compound	symmetry	method	result
CoZn	P4/mmm	DFT-r2SCAN	magnitude of the Zn quadrupole coupling constant 12.5 MHz; highest-frequency Zn NQR line 3.75 MHz
MoCrB	Pnma	DFT-r2SCAN	magnitude of the Cr quadrupole coupling constant 7.52 MHz; highest-frequency Cr NQR line 3.81 MHz; V_zz at the B nucleus 0.23 ×10²¹ V/m²; EFG asymmetry (B) 0.78; magnitude of the B quadrupole coupling constant 0.229 MHz; highest-frequency B NQR line 0.125 MHz
Pd2Pt8Cu	C2/m	DFT-r2SCAN	magnitude of the Cu quadrupole coupling constant 7.61 MHz; highest-frequency Cu NQR line 4.27 MHz
La3O3Se	R-3	DFT-r2SCAN	magnitude of the O quadrupole coupling constant 0.689 MHz; highest-frequency O NQR line 0.201 MHz; V_zz at the Se nucleus 2.84 ×10²¹ V/m²; EFG asymmetry (Se) 0.00